Calculated properties

Q: What does rev-vdW-DF2 give for Sc substituting for one W atom at a depth of 3.1 Å in W(100)?
A: The z(Sc) − z(top atoms of clean surface) is -3.04 Å, the off-centre displacement of the scandium atom is 0.03 Å, the Sc–W nearest-neighbour distance is 2.76 Å, the net charge on scandium (Bader partitioning) is 1.24 e and the maximal displacement magnitude among host atoms is 0.05 Å.

Task: estimate the HISS + transition-state theory with r2SCAN prefactors result for O vacancy in amorphous In–Ga–Zn–O with a cation ratio In:Ga:Zn of 1:1:4 (sample-averaged value) (remark: a learned potential made the glass; not checked against measurements).
Answer: log D (base 10, D in cm²/s) for the +2 charge state at 100 °C -24.5

Task: estimate the HSE06 result for C on O's site with added H near the interface of amorphous Al2O3 on amorphous InGaZnO4 (2.8 Å into the amorphous InGaZnO4 from interface 1) (remark: one site in one model; one charge is only metastable; the glass itself may hold the carrier; the passivant doesn't stay bonded at the defect; includes a wider rearrangement of the stack; an unsure charge correction; its depth differs with its charge; this method missed its lab check).
Answer: (+7/+5) charge transition level above the VBM of amorphous InGaZnO4 2.93 eV, (+7/+3) charge transition level above the VBM of amorphous InGaZnO4 2.83 eV and (+5/+4) charge transition level above the VBM of amorphous InGaZnO4 3.58 eV

Q: What does ωB97X-D3(BJ) give for the pre-reaction complex of the gas-phase addition MoO2Br2 + HCOOH → MoO(HCOO)(OH)Br2 (spin multiplicity 1)?
A: The entropy change from the isolated reactants at 298 K and 1 bar is -165.7 J/(mol K) and the sum of Hirshfeld charges on the atoms of the first reactant is -0.09 e.

Task: estimate the LAK on r2SCAN geometries result for CdTe:I (F-43m, N_I = 2.3×10²⁰ cm⁻³, 1.56% of Te sites) (neutral dopants in a periodic supercell, lattice constants fixed at the undoped r2SCAN+rVV10 values, without SOC) (remark: the same calculation in HSE06 missed its lab check).
Answer: BM shift (undoped host, RBA, same electron density n) 0.819 eV, optical effective mass of the undoped host in the rigid-band approximation at the same electron concentration 0.276 m_e and unscreened plasma frequency ħω_p (rigid-band model of the undoped host, same electron density) 1.06 eV

Q: What does HSE06 give for an As vacancy with added F near the interface of Al2O3 on As-terminated In0.5Ga0.5As(001) (1.1 Å into the In0.5Ga0.5As from interface 1, the upper As-terminated (001) face of In0.5Ga0.5As against Al2O3) (remark: one site in one model; a metastable level; this method missed its lab check)?
A: The +1/0 trap level above the In0.5Ga0.5As valence band edge is 0.29 eV.

Task: estimate the PW6B95-D3(BJ)//ωB97X-D3(BJ) result for the gas-phase reaction Al(CH3CH(CH3)O)(CH3)2 + Si(NH2)(OSiH3)3 → Al(NHSi(OSiH3)3)(CH3)2 + CH3CH(CH3)OH (second reactant: a molecular model of an amino group on oxide; surface modeled: silicon oxynitride) (remark: not checked against measurements; the pair has a much lower bound form, so the molecule may stay on the site instead; the new group bends back onto the metal, which a surface may not allow).
Answer: ΔrH(298 K) 8.9 kJ mol⁻¹

Task: estimate the r2SCAN on HSE06 geometries result for Mg on C's site next to S on C's site in C in Fd-3m (charge +1, spin 1/2, about C3v symmetry, nucleus: C with 4 C at 1.51 to 1.55 Å, 2.31 Å from the atom with the most spin, mean of 6 alike).
Answer: net unpaired spin inside the atomic Voronoi polyhedron 0.011 electrons

Q: What does rev-vdW-DF2 give for zirconium at the coherent interface between copper (111) and bilayer hexagonal BN (one impurity atom per 0.66 nm², near-coincidence match of 1:1 surface cells, in-plane rotation 0°, misfit accommodated by straining BN 0.7% and 0.7%) (remark: the same calculation in r2SCAN missed its lab check; an idealized interface, with no sites tried inside the BN)?
A: The Rice-Wang change in work of separation per solute atom, solute on the Cu fracture surface (negative if embrittling) is 0.24 eV.

Task: estimate the ωB97M-V/SMD//B3LYP-D4 with no outer waters result for [Pb(C3H3O4)(H2O)3]+ (solvent: water) (roughly square pyramidal, singlet, ligand bound by 2 carboxyl O, protonated at carboxyl O; ligand, in any protonation state: malonate).
Answer: HOMO energy -10.328 eV, energy of the lowest unoccupied molecular orbital (which may be diffuse) 0.579 eV, continuum solvation free energy ΔG_solv -349.1 kJ mol⁻¹ and total dipole moment (COM origin) 9.25 D

Q: What does r²SCAN give for a rhenium dopant on a cadmium site in cubic cadmium(II) telluride (net magnetization 0 μB (q = +1), 1 μB (q = 0), metastable geometry for q = 0) (remark: a lower electronic state was found; such values missed their lab check)?
A: The structural relaxation energy of the q = +1 state from the atomic positions of the q = 0 state is 0.21 eV, the Huang-Rhys parameter for charge state +1, from the relaxed geometry of charge state 0 is 21, the effective phonon energy ħΩ in charge state +1, along the +1/0 configuration coordinate is 9 meV, the structural relaxation energy of the q = 0 state from the atomic positions of the q = +1 state is 0.19 eV, the Huang-Rhys parameter for charge state 0, from the relaxed geometry of charge state +1 is 20 and the effective phonon energy ħΩ in charge state 0, along the +1/0 configuration coordinate is 9 meV.

Q: What does RPBE on r2SCAN geometries give for Si migration by the vacancy mechanism in ZrB2 in P6/mmm (on Zr's site, paired with a vacancy of Zr) (remark: the same calculation in r2SCAN missed its lab check; may not be converged with the cell's size)?
A: The activation energy for diffusion with a frozen-in vacancy concentration is 3.30 eV.

Q: What does RPBE give for P at the coincidence interface of Rh(111) with TiN(001) (one solute atom per 1.00 nm², matched at 16:11 surface cells, rotated by 4.3°, TiN strained by 2.4% and -0.8%) (remark: the same calculation in r2SCAN missed its lab check; an idealized interface, with no sites tried inside the TiN)?
A: The change in ideal work of separation per segregant atom, Rice-Wang thermodynamic model, segregant on the TiN fracture surface (negative if embrittling) is 1.35 eV.

Q: What does optB88-vdW//rev-vdW-DF2 give for an adlayer of HfCp on Si-terminated HfSi(210) (axes b < c < a) (periodic surface cell of 2.14 square nanometres) (remark: not checked against measurements)?
A: The E_form per adsorbate (mean, 0.5 nm⁻², reference states Hf(s), CH4(g), H2(g)) is 4.38 eV, the E_form per adsorbate (mean, 3.3 nm⁻², reference states Hf(s), CH4(g), H2(g)) is 4.20 eV, the E_form per adsorbate (mean, 3.7 nm⁻², reference states Hf(s), CH4(g), H2(g)) is 4.17 eV, the E_form per adsorbate (mean, 4.2 nm⁻², reference states Hf(s), CH4(g), H2(g)) is 4.40 eV and the E_form per adsorbate (mean, 4.7 nm⁻², reference states Hf(s), CH4(g), H2(g)) is 4.57 eV.

Task: estimate the G0W0@ωB97X-D3(BJ)//ωB97X-D3(BJ) result for gaseous TeMe(NHtBu) (name: (tert-butylamido)(methyl)tellurium) (remark: not checked against measurements).
Answer: binding energy of occupied level 14 counted down from the HOMO, degenerate levels counted once 18.8 eV, binding energy of occupied level 15 counted down from the HOMO, degenerate levels counted once 22.3 eV, binding energy of occupied level 16 counted down from the HOMO, degenerate levels counted once 22.7 eV, binding energy of occupied level 17 counted down from the HOMO, degenerate levels counted once 24.2 eV and binding energy of occupied level 18 counted down from the HOMO, degenerate levels counted once 27.4 eV

Task: estimate the r²SCAN result for Ga at the coincidence interface of Cu(111) with Ta-terminated WC-type TaN(0001) (substituting on the most open Cu site, one solute atom per 0.66 nm², matched at 4:3 surface cells, rotated by 30°, TaN strained by -0.6% and -0.6%) (remark: not checked against measurements; an idealized interface, with no sites tried inside the TaN).
Answer: dopant or impurity segregation energy, bulk Cu substitutional site as zero (negative if trapped) -0.08 eV

Task: estimate the HSE06 result for interstitial O near the interface of amorphous HfO2 on amorphous Al2O3 (3.2 Å into the amorphous HfO2 from interface 2, bonded to 1 Al + 1 Hf + 1 O at charge +2, bonded to 1 Al + 2 Hf at charge -2) (remark: one site in one model).
Answer: total spin moment in charge state +1 1 μB, shortest bond length of the O atom, to O, charge state +1 1.285 Å, IAO partial charge on O (charge state +1) -0.20 e and Hirshfeld spin moment of the O atom carrying the most spin, charge state +1 0.45 μB

Task: estimate the HSE06 ΔSCF on r2SCAN+rVV10 geometries result for a surface Ga atom (bonded to 5 O; 1.7 Å below the adsorbate-free surface's top heavy atom) beside reacted AlMe3 (split into C2H6Al (on Ga and O) and CH3 (on Ga)) on clean β-Ga2O3(010) surface (at a coverage of 0.73/nm²) (remark: its lab check passed, but had no case like this; the surface is metastable, as it has a lower form; its calibration, in a metal, may not carry over; other products may be lower).
Answer: Ga 2p3/2 binding energy (referenced to the vacuum level of the adsorbate-free surface, calibrated to one measured line) 1123.69 eV

Task: estimate the r²SCAN result for an arsenic dopant on a nitrogen site neighboring a fluorine dopant on a nitrogen site in wurtzite gallium mononitride in #186 (overall spin moment 1 μB when the defect charge is +1, 0 μB when it is 0) (remark: one charge is never the lowest (negative U); such values missed their lab check).
Answer: PL FWHM (0 K, hole capture, initial charge 0) 0.40 eV

Task: estimate the r²SCAN result for an In atom (with a share of the trapped electrons; neighbours O at 2.08, 2.23, 2.29 and 2.34 Å; nearest metal In at 2.87 Å; 2.04 Å from the defect) at an O vacancy holding one H (charge -1; as H on metal; the missing O was bonded to 4 In; nearest metals In at 2.0 Å, In at 2.1 Å, In at 2.3 Å, In at 2.4 Å and In at 3.8 Å) in amorphous In-Ga oxide (In:Ga = 1:1) (remark: a learned potential made the glass; it may ionize in a larger cell; metals trap two of the electrons, and in HSE06 such forms are almost never as stable as charge +1).
Answer: excess s-electron population in the atomic sphere over that of the same atom in the absence of the defect 0.15

Q: What does rev-vdW-DF2 give for inward O transport at the ε-TaN(10-11) surface terminated by N (1.2 oxygen atoms nm⁻², surface to subsurface (depth ≤ 2.15 Å), most stable site in each region) (remark: not checked against measurements)?
A: The overall ΔE‡ (no ZPE correction) is 2.63 eV, the change in the energy barrier on including zero-point energy is 0.01 eV and the pre-exp. factor (300 °C) is 4e+12 s⁻¹.

Q: What does PBEsol ΔSCF on r2SCAN+rVV10 geometries give for a C atom (bonded to 3 H and N; one of 8 alike) of intact adsorbed Hf(NMe2)4 on a-Si2N2O carrying 1.7 NH2, 3.4 OH and 3.4 NH groups per square nanometre (at a coverage of 0.85/nm²) (remark: not checked against measurements; one small patch, and a learned potential made the glass; the surface is metastable, as it has a lower form)?
A: The core-level shift of C 1s, referenced to C bonded to 3 H and N in isolated Hf(NMe2)4, mean of 8 such atoms is -0.42 eV.

Q: What does TASK on r2SCAN+rVV10 geometries give for a shorted capacitor of wurtzite Al0.67Sc0.33N (0001) between Pt(111) electrodes (8 cation planes thick, ordered alloy with zigzag chains of the rarer cation, fcc Pt strained to fit the film, single domain, with 1/3 O added for each outermost cation at its top interface, polarized away from the top interface) (remark: not checked against measurements; an interface reacted)?
A: The internal electric field along the film normal (positive along the polarization) is 4.5 MV/cm.

Task: estimate the PBEsol result for the band of the antisymmetric Hf-O stretch of O bonded to three Hf and Mo (one mode per cell) at the reacting site after the step MoCl5 → MoCl4* + Cl* on m-HfO2(-111) surface without adsorbates (slab model with a cell area of 1.3 nm²) (remark: the product may have lower forms).
Answer: mean bond length ⟨r⟩ of the stretching bonds 2.129 Å

Task: estimate the transition-state theory on r2SCAN+rVV10 result for a lone Cr adatom at a square-microfaceted A step on Ag(111) (remark: this method missed its lab check on barriers; only a scale, as the barrier is under 3 kT).
Answer: adatom jump rate per path on the terrace at 25 °C 2.1e+11 s⁻¹, adatom jump rate per path on the terrace at 100 °C 3.1e+11 s⁻¹, adatom jump rate per path on the terrace at 250 °C 4.9e+11 s⁻¹ and adatom jump rate per path on the terrace at 400 °C 6.4e+11 s⁻¹

Q: What does r²SCAN give for Ga migration by the vacancy mechanism in Ni2Si in Pnma (on Ni's site, paired with a vacancy of Ni, axes b < a < c) (remark: not checked against measurements; activation energies built on it missed their lab check)?
A: The migration energy along [010] is 1.23 eV, the upper bound on the 3D migration barrier is 1.40 eV and the highest saddle-point energy for solute jumps, relative to the most stable solute–vacancy pair is 1.15 eV.

Q: What does rev-vdW-DF2 give for CF3CHCHC(CF3)O on the Al/Cu-terminated (101) facet of the θ phase of CuAl2 (remark: the surface itself rearranges)?
A: The adsorption zero-point energy difference, adsorbed minus free state is 0.01 eV, the q_Bader(ads) is -1.65 e, the ΔΦ_ads at an area of 1.88 nm² per adsorbate is 0.41 eV and the highest harmonic vibrational frequency of the adsorbate is 3095 1/cm.

Q: What does r2SCAN+rVV10//rev-vdW-DF2 give for the loss of one O atom from adsorbed HCOOH to the Mo(110) surface, leaving CHOH* and O*, at a (CH3)3CN precoverage of 1.7 per nm² (periodic surface cell of 1.75 square nanometres) (remark: the same calculation in rev-vdW-DF2 missed its lab check on clean surfaces' barriers; the clean surface's cell may differ in width)?
A: The change in apparent activation energy relative to the clean surface, both measured from the gas phase is -0.02 eV.

Q: What does RPBE give for F at the Σ5 (310)[001] symmetric tilt grain boundary in bcc Ta (one solute atom per 1.04 nm²) (remark: the same calculation in r2SCAN missed its lab check)?
A: The ΔE_seg for the lowest-energy segregation site, bulk Ta interstitial reference (negative = attractive) is -1.13 eV.

Task: estimate the optB88-vdW//rev-vdW-DF2 result for C2H6 adsorbed on Al-terminated D023-ZrAl3(110) (remark: the same calculation in rev-vdW-DF2 missed its lab check).
Answer: ΔE_ads (negative for stable adsorption) -0.26 eV and formation energy relative to CH4(g) and H2(g) 0.45 eV

Q: What does transition-state theory with Eckart tunneling on r2SCAN-D4//ωB97X-D3(BJ) give for the gas-phase ligand exchange via proton transfer InCl3 + CH3C(O)OH → In(CH3C(O)O)Cl2 + HCl (remark: the same calculation in ωB97M-V missed its lab check on rates; overstated, as the saddle lies below the reactants)?
A: The log10 of the high-pressure-limit rate constant (cm³ molecule⁻¹ s⁻¹) at 100 °C is -12.1, the log10 of the high-pressure-limit rate constant (cm³ molecule⁻¹ s⁻¹) at 200 °C is -12.6, the log10 of the high-pressure-limit rate constant (cm³ molecule⁻¹ s⁻¹) at 300 °C is -12.8 and the log10 of the high-pressure-limit rate constant (cm³ molecule⁻¹ s⁻¹) at 400 °C is -13.0.

Q: What does DD-PBE0 on HSE06 geometries give for tellurium at a substitutional site neighboring an interstitial oxygen atom in diamond cubic elemental silicon (charge +1, spin 1/2, about Cs symmetry, nucleus: Te with 4 Si at 2.58 to 2.68 Å, part of the defect, 2.68 Å from the atom with the most spin) (remark: probably depends on the cell's size)?
A: The net unpaired spin inside the atomic Voronoi polyhedron is 0.022 electrons.